We ran DFT (PBEsol) on YCr2Ge2 (I4/mmm) (on the lattice of YCr2Si2) and found that its density of states within about 0.2 eV of the Fermi level is 0.474 states/eV per atom and its largest spin moment on one atom is 1.836 μB.